Ta2Mo (I4/mmm), (110)-oriented surface, 6.8 Å film by DFT-HSE06 (remark: doubtful: it includes the strain energy of another functional's geometry) → surface energy per unit area 2.91 J/m2
Na2CaSnBr6 (R3) by DFT-HSE06 → computed width of the largest electronic gap close to E_F 4.243 eV, computed gap between the highest occupied and lowest unoccupied levels 4.243 eV
Cu3AuLi16 (I4/m) by DFT-HSE06 → average DOS within approximately ±0.4 eV of the Fermi level 0.327 states/eV per atom
Ru6CuRhAl16 (C2/m) by DFT-r2SCAN → average DOS within approximately ±0.4 eV of the Fermi level 0.223 states/eV per atom, ΔH_mix relative to Ru3CuAl8 (Immm) and Ru3RhAl8 (Immm) -4.752 meV/atom
Sc2NO (R-3m), neutral point defect V_O, 28-atom cell by DFT-PBEsol → average DOS within approximately ±0.4 eV of the Fermi level 0.270 states/eV per atom
Ti4CrN5 (I4/mmm), (110)-oriented surface, 8.4 Å film by PBEsol+DMFT (remark: not the ground state) → largest persistent d-electron local moment in the paramagnet 3.684 μB, largest instantaneous d-shell magnetic moment 3.817 μB
ZrNb3C3 (R3m) by HSE12s → average DOS within approximately ±0.4 eV of the Fermi level 0.461 states/eV per atom
UAu2Sn (R-3m), point defect Ga_Sn, 1 in 8 by DFT-PBEsol → substitution energy E_sub 0.21 eV
CsRbLa2O4 (P-6m2) by N12 → hole eff. mass (directional harmonic avg.) 1.742 m_0
Au3Zn (P-6m2) by DFT (LDA) (remark: doubtful) → average DOS within approximately ±0.4 eV of the Fermi level 0.382 states/eV per atom
VTe5 (Cmcm), two-dimensional (2D) nanosheet, 2 layers by r²SCAN+D3(BJ) → cleavage energy E_cl 0.32 J/m2
ZrTi2Co3Cu6 (Fmmm) by DFT-HSE06 → computed electronic band gap 0.00 eV